First-principles data

orthorhombic Sc2Te3(001) on cubic SrZrO3(110) by r2SCAN+rVV10 => work of interfacial separation 1.39 J m⁻², shortest interatomic distance across the interface 2.00 Å, interface dipole potential 1.67 eV
P-31c Ti6O(0001) on P63/mmc MoS2(0001) by r2SCAN+rVV10 (remark: this method failed a lab check: work of separation) => work of interfacial separation 2.12 J m⁻²